DFT results

Task: estimate the HSE06 hybrid DFT result for Au₈In (space group C2/m, no. 12).
Answer: DOS within ~0.4 eV of E_F 0.232 states/eV per atom

Q: What does rev-vdW-DF2 give for the point defect Hf_{Nb} in cubic niobium-tin (sublattice concentration 1/24)?
A: The DOS within ~0.4 eV of E_F is 1.167 states/eV per atom.

Task: estimate the r²SCAN+SOC result for the point defect C_{B} in hafnium dodecaboride (HfB₁₂) (space group Fm-3m, no. 225) (8.33% C doping).
Answer: DOS within ~0.4 eV of E_F 0.111 states/eV per atom

Q: What does mBEEF give for the point defect Nb_{Sc} (site 1 of 2) in Sc₄InSnC₂ (space group P-6m2, no. 187) (sublattice concentration 1/16)?
A: The DOS within ~0.4 eV of E_F is 0.389 states/eV per atom.

Q: What does r²SCAN+SOC give for Zr₂PS₂ (space group R-3m, no. 166)?
A: The DOS within ~0.4 eV of E_F is 0.334 states/eV per atom.

Q: What does r2SCAN meta-GGA give for Nb2WCo4Cu (space group Pmmm)?
A: The DOS within ~0.4 eV of E_F is 0.821 states/eV per atom.

Q: What does DFT (PBEsol) give for the point defect V_{Pd}⁰ (3-fold site) in Sr₃Pd₄Bi₂Sb₂ (space group P-3m1, no. 164) (44-atom simulation cell)?
A: The DOS within ~0.4 eV of E_F is 0.362 states/eV per atom.

Task: estimate the DFT (PBEsol) result for the point defect Sb_{Mo} in AlB2-type molybdenum diboride (sublattice concentration 1/18).
Answer: DOS within ~0.4 eV of E_F 0.465 states/eV per atom